First-principles data

TiCu3 (P63/mmc), on the lattice of TiRh3 by PBEsol => near-Fermi-level density of states (DOS, window half-width ≈ 0.2 eV) 1.043 states/eV per atom
Mg3N2 (P63/mmc, No. 194) by PET-OMAD-S (machine-learned potential) => V/N 12.6 A^3/atom
SrCa3Cl4Br4 (Cm) by r2SCAN => ΔEf -2.60 eV/atom
Ti6SeO5 (P-62m, No. 189) by PBEsol+DMFT => maximum PM-phase persistent d-shell moment 0.000 μB, maximum instantaneous local moment of a d shell 1.486 μB
ZrAl2Ga (I4/mmm, No. 139) by OFR2 => theoretical Eg 0.00 eV
InB4P4Sb (I-4, No. 82), on the lattice of GaB4P4Sb by r2SCAN => theoretical minimum vertical band gap 1.750 eV
Mg5CdIr4Ag2 (I4/mmm, No. 139) by SevenNet-0 (machine-learned potential) => ΔEf -0.23 eV/atom
Rb2PdF6 (Fm-3m) by PBEsol (remark: without LO-TO splitting) => highest Γ-point phonon frequency 590 1/cm
Na2Pb2S3 (C2/m), -0.75% uniaxial strain along [001] by PBEsol (remark: without LO-TO splitting) => highest Γ-point phonon frequency 253 1/cm
ScBrI2 (P21/m, No. 11) by PET-OMat-S (machine-learned potential) (remark: doubtful: it relaxed to a cell whose proportions differ from the given one's by over 8%) => incompressibility 4 GPa
YPdAg4 (R3m) by PBEsol => incompressibility 114 GPa
SnCd4S2Te3 (R3m, No. 160) by HSE06 => theoretical Eg 1.04 eV